Simulation summary

[MS2] CaLaCuGa (space group F-43m): density of electronic states g(E) within roughly 0.2 eV on either side of the Fermi level = 0.665 states/eV per atom, average band velocity magnitude at EF = 4.482 10⁵ m/s
[MS-B86bl] Bi2PS (space group R-3m): density of electronic states g(E) within roughly 0.2 eV on either side of the Fermi level = 0.428 states/eV per atom, average band velocity magnitude at EF = 8.941 10⁵ m/s
[optPBE-vdW] trigonal TiWC (space group P31m, No. 157): density of electronic states g(E) within roughly 0.2 eV on either side of the Fermi level = 0.513 states/eV per atom
[r2SCAN+rVV10] tetragonal ZrAu (space group P4/nmm, No. 129): density of electronic states g(E) within roughly 0.2 eV on either side of the Fermi level = 0.508 states/eV per atom, average band velocity magnitude at EF = 5.149 10⁵ m/s
[HSE12s+SOC] trigonal GeSiC (space group P3m1, No. 156), at 3 GPa: density of electronic states g(E) within roughly 0.2 eV on either side of the Fermi level = 0.152 states/eV per atom
[r2SCAN] monoclinic Ta2Se3 (space group P2_1/m, No. 11), +2.4% biaxial strain in the (100) plane: density of electronic states g(E) within roughly 0.2 eV on either side of the Fermi level = 0.399 states/eV per atom, elastic strain energy = 10.20 meV atom⁻¹, direction-averaged in-plane stress σip (positive for tension) = 3.169 GPa
[r2SCAN] LaNi2Mg (space group R-3m), on the lattice of LaNi2In: density of electronic states g(E) within roughly 0.2 eV on either side of the Fermi level = 0.612 states/eV per atom, average band velocity magnitude at EF = 3.574 10⁵ m/s, polarization-averaged intraband plasma energy = 3.690 eV, unscreened plasma energy in the basal plane = 4.166 eV, mean ρ0 × λ over crystal directions = 16.12 10⁻¹⁶ Ω m², basal-plane ρλ = 13.25 10⁻¹⁶ Ω m²
[rev-vdW-DF2] Y2PdSi (space group Amm2): density of electronic states g(E) within roughly 0.2 eV on either side of the Fermi level = 0.543 states/eV per atom, average band velocity magnitude at EF = 3.147 10⁵ m/s
[r2SCAN+SOC] tetragonal W2RuPt (space group I4/mmm, No. 139): density of electronic states g(E) within roughly 0.2 eV on either side of the Fermi level = 0.422 states/eV per atom, average band velocity magnitude at EF = 6.857 10⁵ m/s
[r2SCAN+D3(BJ)-ATM] orthorhombic AgSn (space group Cmcm, No. 63): density of electronic states g(E) within roughly 0.2 eV on either side of the Fermi level = 0.360 states/eV per atom, average band velocity magnitude at EF = 10.42 10⁵ m/s
[r2SCAN+rVV10] rhombohedral Si3C (space group R3m, No. 160), at 7.5 GPa (remark: doubtful: the result may owe much to the strain of another method's geometry): density of electronic states g(E) within roughly 0.2 eV on either side of the Fermi level = 0.194 states/eV per atom, average band velocity magnitude at EF = 8.515 10⁵ m/s
[BEEF-vdW] orthorhombic CoBiTe (space group Pmn2_1, No. 31): density of electronic states g(E) within roughly 0.2 eV on either side of the Fermi level = 0.493 states/eV per atom
[PBEsol] monoclinic tungsten diarsenide (space group C2/m, No. 12), +2.4% biaxial strain in the (010) plane: density of electronic states g(E) within roughly 0.2 eV on either side of the Fermi level = 0.432 states/eV per atom, elastic strain energy = 19.75 meV atom⁻¹, direction-averaged in-plane stress σip (positive for tension) = 7.279 GPa
[WC] Ni3In (space group P63/mmc), +1.5% biaxial strain in the (11-20) plane: density of electronic states g(E) within roughly 0.2 eV on either side of the Fermi level = 1.165 states/eV per atom, spin polarisation near the Fermi level = -37.91 %, maximum local spin moment = 0.182 Bohr magnetons
[HISS] trigonal Y3SeS2 (space group P-3m1, No. 164): density of electronic states g(E) within roughly 0.2 eV on either side of the Fermi level = 0.413 states/eV per atom
[PBEsol] tetragonal TaAgPtZn (space group I-4m2, No. 119), on the lattice of TaRhPtZn: density of electronic states g(E) within roughly 0.2 eV on either side of the Fermi level = 0.386 states/eV per atom, average band velocity magnitude at EF = 2.905 10⁵ m/s